Crystal  System  Theory  Remark  Result
amorphous In-Ga oxide (In:Ga = 1:2)  O atom (bonded to 3 In; 2.77 Å from the defect) at an O vacancy holding two H (charge 0; as two H on metals; the missing O was bonded to 2 Ga; nearest metals Ga at 1.7 Å, Ga at 1.9 Å, Ga at 2.6 Å, In at 3.4 Å and In at 3.5 Å)  HSE06 on r2SCAN geometries  such values missed their lab check; a learned potential made the glass; includes a lasting rearrangement of the glass  electric quadrupole coupling constant C_Q of the O-17 nucleus 5.69 MHz
α-cristobalite SiO2(101) with 4.9 single silanols per nm²  band of the Hf-C stretch of CH3 bonded to Hf (mixed with the Hf-O stretch of O bonded to C and Hf; one mode per cell) at the reacting site after the step O-H* + Hf(MeCp)2Me(OMe) → O-Hf(MeCp)Me(OMe)* + MeCpH, 1.6 nm² cell  DFT-PBEsol  such values missed their lab check in r2SCAN+rVV10; the product may have lower forms  vibrational frequency in the harmonic approximation 483 cm⁻¹
polar tetragonal (P4mm) PbZr$_{0.5}$Ti$_{0.5}$O$_3$(001) slab between the (001) faces of two short-circuited vanadium electrodes  16 cation planes thick, ending in (Zr,Ti)O2 below and PbO above, ordered alloy, bcc V strained to fit the film, single domain, polarized toward the top interface  LDA on r2SCAN+rVV10 geometries  not checked against measurements; the electrode is strained by up to 5.3%; a band edge is near the Fermi level in r2SCAN+rVV10, so carriers may spill into the film  out-of-plane internal field E$_{int}$ in the film (positive if parallel to the polarization) 1.3 MV/cm
OSG network (SiCOH) of composition Si$_{32}$C$_{16}$O$_{48}$H$_{32}$ whose bridging units are 25% CH$_2$  reaction Si-C + HBr → Si-Br + H-C of one molecule with one Si-C bond, at one 1.87 Å bond picked for a low product, with the attacked Si bonded to 2 O and 2 C, and the leaving C to 2 H and 2 Si at angles of 103°, 114° and 116° to the bond, before the molecule comes  r2SCAN+rVV10  the glass is a bond-switching model  attacked-Si Bader charge 3.05 e; Bader charge on the leaving C atom -1.46 e
H/Si(100)-(2×1) (1 ML, one H per dimer atom)  C atom (in C5H12CuNO; bonded to 3 H and C) of the adsorbed product of the step Si-H* + Cu(dmap)2 → Si-Cu(dmap)* + Hdmap (dmap = 1-dimethylamino-2-propoxo), surface concentration Γ = 0.85 nm⁻²  PBEsol ΔSCF on r2SCAN+rVV10 geometries  not checked against measurements; the product may have lower forms  C 1s chemical shift referenced to the carbon atom bonded to 4 H in the free CH$_4$ molecule -1.61 eV
Ga$_2$O$_3$ with an amorphous structure  O atom (bonded to 3 Ga; 2.96 Å from the defect) at an O vacancy with one H 3.0 Å away (charge -1; as H on metal; the missing O was bonded to 3 Ga; the metals nearest to the vacant site are Ga at 1.5 Å, Ga at 1.8 Å, Ga at 2.3 Å, Ga at 3.2 Å and Ga at 3.5 Å)  HSE06 on r2SCAN geometries  such values missed their lab check; a learned potential made the glass; metals trap two of the electrons  electric quadrupole coupling constant C_Q of the O-17 nucleus 6.09 MHz
organosilicate glass (SiCOH) with one methyl group to three Si (modelled as Si30C10O55H30)  reaction Si-CH3 + HBr → Si-Br + CH4 of one molecule with one Si-CH3 bond, at one 1.83 Å bond picked as typical, with the attacked Si bonded to 3 O and 1 C, and the leaving C to 3 H and 1 Si at angles of 109°, 111° and 112° to the bond, with the molecule beside it, before it reacts  r2SCAN+rVV10  the glass is a bond-switching model  attacked-Si Bader charge 3.16 e; Bader charge on the leaving C atom -0.77 e; q$_{Bader}$(Br of the molecule) -0.16 e; Bader charge on the transferred H atom 0.17 e
reconstructed amorphous InGaZnO$_4$ with OH  recoil ejection of H from the surface, individual trajectory of hydrogen recoiling perpendicularly outward from the very top of the slab, initial kinetic energy 6.049 eV, 1 H–O bond to the surface, 0 K, 1.16 nm² cell  r2SCAN molecular dynamics  a learned potential made the glass  kinetic energy of the hydrogen atom's motion normal to the surface at 1.67 fs into the trajectory 4.16 eV; kinetic energy of the hydrogen atom's motion normal to the surface at 3.85 fs into the trajectory 1.68 eV; kinetic energy of the hydrogen atom's motion normal to the surface at 7.53 fs into the trajectory 0.49 eV; kinetic energy of the hydrogen atom's motion normal to the surface at 15.1 fs into the trajectory 0.17 eV